According to r2SCAN, Ba2AcN2I [Pc] has a calculated band gap of 1.2 eV. At the r²SCAN+rVV10, from the Fermi surface level, monoclinic silver tantalum sulfide (AgTa4S8) [Pm, no. 6] shows a mean plasma energy ħω_p of 2.17 eV.